Calculated properties

Ir$_3$Mg$_2$Ti in Cmmm, No. 65 was studied in r²SCAN, where its intraband plasma frequency equals 5.53 eV, its √⟨v_F²⟩ equals 8.16 ×10⁵ m/s, its resistivity–mean free path product (ρλ) equals 13.8 ×10⁻¹⁶ Ω m², its plasma frequency along the direction where it is lowest equals 5.25 eV, its maximum Drude plasma frequency equals 5.73 eV and its resistivity–mean free path product along the best axis equals 13.3 ×10⁻¹⁶ Ω m².

Within r²SCAN, NbPdPt$_6$ in Fmmm, No. 69 is found to have an interband contribution to ε$_2$ at 0.5 eV of 153, an interband contribution to ε$_2$ at 0.75 eV of 105, an interband contribution to ε$_2$ at 1 eV of 70, an interband contribution to ε$_2$ at 1.25 eV of 52, an interband contribution to ε$_2$ at 1.5 eV of 44 and an interband contribution to ε$_2$ at 2 eV of 32.

Within r2SCAN+rVV10, C$_6$H$_{10}$ in P-1, No. 2 is found to have a hole effective mass at 9° from [10−1] of 1.8 m_e and a hole effective mass at 21° from the b axis of 7.8 m_e.

Fr2NaScCl6 in Fm-3m was studied in r2SCAN + spin-orbit coupling, where its energy separation of the spin-split valence bands equals 0.00 meV, its α (VB spin splitting) equals 0.00 eV Å, its conduction-band spin splitting equals 0.00 meV and its spin-splitting parameter α of the conduction band equals 0.00 eV Å.